Calculated properties

At the HSEsol level, Pd4AuSn in C2/m (+0.75% uniaxial strain along [001]) shows an electronic density of states near the Fermi level (within about 0.2 eV) of 0.293 states/eV per atom, an energy difference ΔE with respect to the unstrained lattice of 0.249 meV/atom and a stress along the uniaxial loading direction (positive for tension) of 0.658 GPa.

According to PET-OMat-S (machine-learned potential), Heusler ScCo2Sn has an enthalpy of formation of -0.4 eV atom⁻¹.

According to PBEsol, W2MoSi in Ama2, no. 40 has a bulk modulus of 287 GPa.

According to PBEsol, AuCu in C2/m (remark: doubtful) has a length of lattice vector a of 3.987 Å and a b-axis lattice constant of 3.987 Å.

According to PET-OMAD-S (machine-learned potential), Al5P3Sb2 in Imm2, no. 44 (remark: without LO-TO splitting) has an ω_max(Γ) of 424 cm^-1.

At the LDA level, Mg2Cd2HgTe5 in R3m (at 4.5 GPa) shows a cell volume per atom of 30 Å³/atom.

According to PBEsol, Ti3Au2NiGaAl2 in Amm2 has an enthalpy of formation of -0.5 eV atom⁻¹.

According to MACE-MPA-0 (machine-learned potential), EuMoCoP2 in I-4m2, no. 119 (at the lattice parameters of EuFeCoP2) (remark: without LO-TO splitting) has an ω_max(Γ) of 417 cm^-1.